Simulation summary

BiCu4Mg in F-43m, As_Bi, site fraction 1/4 | SG4 | substitutional energy: -0.05 eV